Simulation summary

We ran PBEsol on a neutral Cu vacancy in Au6Cu2Ga (C2/m) (36-atom cell) and found that its mean density of states in a window of roughly ±0.4 eV centred on E_F is 0.288 states/eV per atom. We ran HISS on Pt_Ge^× in hexagonal NbPtGe (#187) (36-atom supercell) and found that its mean density of states in a window of roughly ±0.4 eV centred on E_F is 0.420 states/eV per atom. We ran HISS on Au_Pd (4-fold site) in tetragonal Y2Pd3ZnSi4 (#115) (on 1 of 12 sublattice sites) and found that its mean density of states in a window of roughly ±0.4 eV centred on E_F is 0.256 states/eV per atom. We ran r2SCAN on a neutral Ti vacancy (site 4 of 5) in Ti12NiAl3 (P4/mmm) (32-atom cell) and found that its mean density of states in a window of roughly ±0.4 eV centred on E_F is 1.207 states/eV per atom. When a two-dimensional crystal of WReSe4 is calculated with SCAN, the mean density of states in a window of roughly ±0.4 eV centred on E_F is 0.363 states/eV per atom. When Ta_V^× in rhombohedral Ta2VFe3 (#166) (24-atom supercell) is calculated with optPBE-vdW, the mean density of states in a window of roughly ±0.4 eV centred on E_F is 1.243 states/eV per atom, the spin polarisation in the vicinity of the Fermi level is -13.31 %, the net spin magnetization integrated over the cell is 11.58 Bohr magnetons and the largest local spin magnetic moment μ_spin is 1.119 Bohr magnetons. When Sc_Ca in orthorhombic CaCu3O4 (#65) (on 1 of 4 sublattice sites) is calculated with PBEsol, the mean density of states in a window of roughly ±0.4 eV centred on E_F is 0.360 states/eV per atom, the spin polarisation in the vicinity of the Fermi level is -1.52 % and the largest local spin magnetic moment μ_spin is 0.139 Bohr magnetons. We ran r2SCAN on Ga_Ge in A15 Cr3Ge (25% Ga-doped) and found that its mean density of states in a window of roughly ±0.4 eV centred on E_F is 0.707 states/eV per atom.